DFT results

CsMnCl3 (R-3m) ([1-100] axis strained by +3%, remaining dimensions unchanged) was studied in PBEsol (remark: not the ground state), where its mean distance to the closest neighbouring atom equals 2.725 Å, its shortest Mn–neighbor distance in the first coordination shell equals 2.501 Å and its maximum distance from Mn to its first-shell neighbors equals 2.543 Å.

Within MACE-MPA-0 (machine-learned potential), BaSeTe (Cc) is found to have a Voigt–Reuss–Hill shear modulus of 9.09 GPa, an isotropic Young's modulus in the Voigt–Reuss–Hill (VRH) scheme of 24.52 GPa, a ν (Hill average) of 0.348, a longitudinal wave velocity of the polycrystalline aggregate of 2.821 km/s, a polycrystalline shear wave velocity of 1.361 km/s and an elastic Debye temperature θD of 134.6 K.

Ba3MgSi8 (Cmmm) was studied in PBEsol, where its ΔEf equals -0.20 eV per atom.

RuNiCuAl (P4mm) was studied in PBEsol, where its cell volume per atom equals 12.1 A^3/atom.

TaWC2 (P4/mmm) was studied in MACE-MPA-0 (machine-learned potential) (remark: without LO-TO splitting), where its highest-frequency Γ mode without LO–TO splitting equals 434 cm^-1.

Within PBEsol, NbP (P-6m2) (biaxial ε∥ = +0.5%, (0001) plane) is found to have a strain perpendicular to the (0001) plane of -0.374 %.

Within PBEsol, ferroelectric LiNbO3 (uniaxial strain ε = -1% along [1-100]) (remark: doubtful) is found to have an electron effective mass m* of 1.42 m_e.

Within PBE, LaBiAl2O6 (R32) is found to have an electron effective mass m* of 0.33 m_e.

Within r2SCAN, TlBiS2 (R-3m) is found to have a m.p. of 1019 K. As measured, it has a melting point of 1013 K.

TaNb2P3 (Cm) was studied in MACE-MPA-0+D3(BJ) (machine-learned potential), where its compression modulus equals 263 GPa.

TiCo (Pm-3m) was studied in r2SCAN (remark: doubtful), where its magnetic moment equals 0.43 Bohr magnetons per atom.

Within HSE06@PBE, SiGe5N8 (I-4) (biaxial ε∥ = -2%, (001) plane) is found to have a theoretical E_gap of 3.65 eV.